PBEsol predicts that Zr2MoPt in Fm-3m has a θ_D from elastic constants of 334.4 K.

HISS predicts that MgCd2Hg2Se5 in I-4m2 (-3.6% uniaxial strain along [110]) has a calculated E_gap of 1.22 eV.

r2SCAN gives ZrPt2In in Fm-3m a volume of 18.1 Å^3/atom.

r2SCAN predicts that Co2Si (dicobalt silicide) in Fm-3m (biaxially strained by -1% in the (001) plane) has a density of 6.855 g/cc, a mean NN distance of 2.256 Å, a shortest bond length from Si to its first coordination sphere of 2.256 Å, a longest Si–neighbour distance in the first coordination sphere of 2.256 Å and an ε_⊥ (normal to the (001) plane) of 1.095 %. Measurements on unstrained Co2Si (Pnma) find a density of 7.28 g/cm³ (273 K).

r2SCAN gives CaScNi2As2 in P-3m1 (on the lattice of CaYNi2As2) a ρ_0 × λ (∥ c) of 273.8 10⁻¹⁶ Ω m².

r2SCAN gives In3GaAlN5 in Cm a calculated E_gap of 0.77 eV.

r2SCAN+D3(BJ) predicts that Hf2GeS4Se2 in Cm (-1.5% uniaxial strain along [010], other dimensions held) has a calculated E_gap of 0.48 eV.

HSEsol predicts that CSi5 in Cmc21 has a calculated E_gap of 0.00 eV.

vdW-DF3-opt2 gives YAl2Si2 in C2/m a N(E) within ~0.2 eV of E_F of 0.579 states/eV per atom.

MS1 predicts that Sn3C5 in P-43m has a N(E) within ~0.2 eV of E_F of 0.203 states/eV per atom.

LDA predicts that LuZn2SbSO5 in P1 has a calculated lowest direct bandgap of 1.252 eV.

PBEsol+DMFT gives Mn2FeCoAs8 in C2/m a calculated E_gap of 0.00 eV.

r2SCAN gives SiO2 (silicon(IV) oxide) in C2 (-1.5% strain applied along the [100] axis) a strain energy of 0.738 meV atom⁻¹ and a uniaxial normal stress (compression negative) of -0.904 GPa.

HSE06 gives Cs3RbAu2P2 in Pm (+3% biaxial strain in the (001) plane, other dimensions held) a calculated E_gap of 1.42 eV.

PBEsol gives MgNbNi2 in P4/mmm a softest optical mode frequency at q = 0 (negative if unstable) of 151.5 cm-1.

HSE06 gives Zr6AlN in R-3 (remark: without LO-TO splitting) a highest Γ-point phonon frequency of 537 cm-1.

HSE06 predicts that stannite Ag2ZnSiSe4 in I-42m has a calculated E_gap of 1.43 eV.

r2SCAN+rVV10 predicts that GeAs2Te4 in R-3m (+1.2% biaxial strain in the (0001) plane) has an a-axis lattice constant of 4.135 Å, a c-axis lattice parameter of 39.71 Å, a density of 6.209 g/cc, a mean NN distance of 2.887 Å, a shortest bond length from As to its first coordination sphere of 2.842 Å and a longest As–neighbour distance in the first coordination sphere of 3.011 Å. As measured, unstrained GeAs2Te4 (trigonal, R-3m) has a = 4.083, c = 40.38 Å and a density of 6.26 g/cm³ (X-ray density).

r2SCAN+D3(BJ)+SOC predicts that Zr2Ti3VO2 in Imm2 (-2.4% strain applied along the [010] axis) has a N(E) within ~0.2 eV of E_F of 0.572 states/eV per atom, a strain energy of 6.607 meV atom⁻¹ and a uniaxial normal stress (compression negative) of -6.163 GPa.

r2SCAN predicts that KGeP in P63mc has an a-axis lattice constant of 3.749 Å, a c-axis lattice parameter of 12.38 Å, a density of 3.144 g/cc and a mean NN distance of 2.704 Å.

LDA gives SrCoZn6 in P4/mmm a magnetization M of 0.00 Bohr magnetons per atom.

HSE06 predicts that CaPdZn in Imma has a volume of 19.5 Å^3/atom.

PBEsol gives ordered CuAlSe0.5S1.5 in C2 (+2% [010] uniaxial strain, lateral dimensions fixed) a calculated E_gap of 1.38 eV.

r2SCAN gives La2MnO4 in I4/mmm (at p = 16 GPa) a volume of 13.2 Å^3/atom.